First-principles data

We ran PBEsol on a neutral Al vacancy defect in a sheet of AlN (aluminum nitride) (periodic cell with 32 atoms) and found that its total magnetization of the cell is 3 μB and its maximum local spin moment is 0.577 μB. When a W substitutional on Ta in Ta<sub>2</sub>O<sub>5</sub> (tantalum pentoxide) (Pbam) (substituted fraction x = 1/8) is calculated with PBEsol+U (remark: doubtful), the total magnetization of the cell is 0.044 μB and the maximum local spin moment is 0.017 μB. We ran HSE06 on a N substitutional on C (site 2 of 2) in 4H-silicon carbide (substituted fraction x = 1/16) (remark: doubtful) and found that its total magnetization of the cell is 0.500 μB and its maximum local spin moment is 0.006 μB. We ran SCAN on an O substitutional on F in F<sub>2</sub>HIn (P4/mmm) (O doping level: 25%) and found that its total magnetization of the cell is 1 μB and its maximum local spin moment is 0.550 μB. We ran HSE03 on a neutral In-on-P antisite (site 3 of 5) in InGa3AlP5 (R3m) (40-atom cell) (remark: doubtful) and found that its total magnetization of the cell is 0.500 μB and its maximum local spin moment is 0.049 μB. When a neutral Ge vacancy defect in GeO<sub>8</sub>Si<sub>3</sub> (P2/m) (periodic cell with 48 atoms) is calculated with r2SCAN (remark: doubtful: the moment doesn't fit the electron count, so bands are partly filled on this k-mesh), the total magnetization of the cell is 3.754 μB and the maximum local spin moment is 0.376 μB. We ran r2SCAN on a neutral Te vacancy defect (site 2 of 2) in Mg<sub>5</sub>Se<sub>2</sub>Te<sub>3</sub> (C2/m) (periodic cell with 40 atoms) (remark: doubtful) and found that its total magnetization of the cell is 0.499 μB and its maximum local spin moment is 0.011 μB. When Fe substituting for Si (site 2 of 2) in SnSi5C6 (P31m) (1 in 15) is calculated with PBE (remark: doubtful: the moment doesn't fit the electron count, so bands are partly filled on this k-mesh), the total magnetization of the cell is 2.221 μB and the maximum local spin moment is 1.930 μB. When a Sb substitutional on Ge in Ge<sub>2</sub>O<sub>8</sub>SiSn (C2) (substituted fraction x = 1/4) is calculated with PBE, the total magnetization of the cell is 1 μB and the maximum local spin moment is 0.448 μB. When a neutral Sb self-interstitial in Al<sub>5</sub>GaSb<sub>6</sub> (P3m1) (periodic cell with 36 atoms) is calculated with r2SCAN (remark: doubtful: the moment doesn't fit the electron count, so bands are partly filled on this k-mesh), the total magnetization of the cell is 0.556 μB and the maximum local spin moment is 0.095 μB. When a neutral O interstitial in graphite (C) (P63/mmc) (36-atom cell) is calculated with rev-vdW-DF2 (remark: doubtful), the total magnetization of the cell is 0.111 μB and the maximum local spin moment is 0.019 μB. We ran PBEsol on a Cu substitutional on Ni (next to 8 Ni and 4 Pt) in Ni<sub>3</sub>Pt (Cmmm) (Cu doping level: 16.7%) (remark: doubtful) and found that its total magnetization of the cell is 3.5 μB. When neutral antisite B on the C sublattice in a sheet of B<sub>6</sub>C<sub>3</sub>S<sub>2</sub>Se (periodic cell with 36 atoms) is calculated with PBEsol (remark: doubtful: the moment doesn't fit the electron count, so bands are partly filled on this k-mesh), the total magnetization of the cell is 0.556 μB and the maximum local spin moment is 0.030 μB. When a Ti substitutional on Nb in lithium niobite (LiNbO<sub>2</sub>) (+1% biaxial strain in the (0001) plane, 1/8 doping) is calculated with r2SCAN (remark: doubtful), the total magnetization of the cell is 0.360 μB and the maximum local spin moment is 0.163 μB. When a B substitutional on Si (site 2 of 5) in Ge<sub>6</sub>Si<sub>5</sub>Sn (P3m1) (substituted fraction x = 1/20) is calculated with r2SCAN (remark: doubtful), the total magnetization of the cell is 0.000 μB and the maximum local spin moment is 0.000 μB. We ran PBEsol on a Si substitutional on Al in AlNbO<sub>4</sub> (aluminum niobate) (Pnc2) (substituted fraction x = 1/4) and found that its total magnetization of the cell is 1 μB and its maximum local spin moment is 0.138 μB.